formula; space group; system; method; remark; result
Mo2S3Te; Cm; -; PET-OMat-S+D3(BJ) (machine-learned potential); without LO-TO splitting; maximum zone-center phonon frequency (no LO-TO splitting) 442 1/cm
B2 MnPd; -; neutral Mn vacancy (VMn), 32-atom host supercell, Mn-rich regime; PBEsol; -; defect formation enthalpy ΔH_f 0.9 eV